First-principles data

1. Ga$_7$P$_3$Bi$_3$Sb [R3m]: DFT-r2SCAN formation energy per atom -0.15 eV atom⁻¹
2. Ti2Ta2SeS [Imma]: DFT (LDA) (remark: doubtful: it includes the strain energy of another functional's geometry) formation energy per atom -0.90 eV atom⁻¹
3. K4Se3S [P3m1]: MACE-MPA-0 (machine-learned potential) formation energy per atom -0.92 eV atom⁻¹
4. BaAuGa2Si [I4mm]: PET-OMat-S (machine-learned potential) formation energy per atom -0.50 eV atom⁻¹
5. MgPd$_2$Hf [P6$_3$/mmc]: DFT-HSE06 (remark: doubtful: it includes the strain energy of another functional's geometry) formation energy per atom -0.75 eV atom⁻¹
6. Al$_2$Ga$_2$InP$_5$ [Imm2]: PET-MAD-S 1.6 (machine-learned potential) formation energy per atom -0.56 eV atom⁻¹
7. Cu$_2$BaSe$_2$ [P$\bar{3}$m1]: SevenNet-0 (machine-learned potential) formation energy per atom -0.84 eV atom⁻¹
8. PdTa [P4/mmm]: DFT-HSE06 formation energy per atom -0.35 eV atom⁻¹
9. AuPdRuV [Pmmm]: RPA@PBEsol (remark: doubtful: it includes the strain energy of another functional's geometry) formation energy per atom -0.08 eV atom⁻¹
10. SnGa$_2$MgN$_4$ [I$\bar{4}$2m]: DFT-PBEsol formation energy per atom -0.50 eV atom⁻¹
11. GaPtPdTi [F$\bar{4}$3m]: DFT-r2SCAN formation energy per atom -0.79 eV atom⁻¹
12. Ag$_4$PdRh [Pmmm]: DFT-HSE06 formation energy per atom 0.05 eV atom⁻¹
13. GaNi$_4$La [Cmmm]: DFT-HSE06 formation energy per atom -0.42 eV atom⁻¹
14. AgCuSc$_2$ [P4/mmm]: DFT-r2SCAN formation energy per atom -0.28 eV atom⁻¹
15. In$_2$ZnSe$_4$ [Fd$\bar{3}$m]: r²SCAN+D3(BJ)-ATM formation energy per atom -0.72 eV atom⁻¹
16. AlAgSeTe [I2$_1$2$_1$2$_1$]: DFT-r2SCAN formation energy per atom -0.58 eV atom⁻¹
17. In$_2$MgO$_4$ [R3m]: SCAN+rVV10 formation energy per atom -2.20 eV atom⁻¹
18. Nb4Al3 [P6/mmm]: r²SCAN+SOC formation energy per atom -0.34 eV atom⁻¹
19. Al$_5$CuNi$_2$ [Pm]: MACE-MPA-0 (machine-learned potential) formation energy per atom -0.30 eV atom⁻¹
20. NbTaO$_2$I$_4$ [Cm]: rVV10 formation energy per atom -1.63 eV atom⁻¹
21. CdHgSTe [Pm]: BEEF-vdW formation energy per atom -0.27 eV atom⁻¹
22. Mg$_4$GeS$_2$O$_3$ [Cm]: DFT-PBEsol formation energy per atom -1.73 eV atom⁻¹
23. CuNiSb [F-43m]: DFT-PBEsol formation energy per atom -0.11 eV atom⁻¹
24. Sn$_4$ZnMg$_7$ [P$\bar{4}$3m]: DFT (LDA) formation energy per atom -0.16 eV atom⁻¹
25. LuInSe2 [R3m]: rVV10 formation energy per atom -1.24 eV atom⁻¹
26. InBaBO$_3$F$_2$ [P6$_3$/m]: DFT-HSE06 (remark: doubtful: it includes the strain energy of another functional's geometry) formation energy per atom -2.77 eV atom⁻¹
27. Ga$_4$CdAs$_4$Te [R3m]: PET-OMat-S+D3(BJ) (machine-learned potential) formation energy per atom -0.25 eV atom⁻¹
28. InNa$_2$SbBr$_6$ [R3]: DFT (LDA) formation energy per atom -1.44 eV atom⁻¹
29. Mo2CrMn3 [R-3m]: MACE-MPA-0 (machine-learned potential) formation energy per atom -0.05 eV atom⁻¹
30. AlNiH$_6$ [R$\bar{3}$]: DFT-HSE06 formation energy per atom 0.13 eV atom⁻¹
31. Ni$_2$TaTi$_3$ [Fmm2]: DFT-r2SCAN formation energy per atom -0.27 eV atom⁻¹
32. AgGdO [P4/nmm]: DFT-PBEsol formation energy per atom -2.02 eV atom⁻¹